r²SCAN+U gives SrV2F6 (P-31m) (at a temperature of 300 K) an ω at 50% κph accumulation (100 nm grains) of 66 cm^-1 and an ω at 90% κph accumulation (100 nm grains) of 160 cm^-1.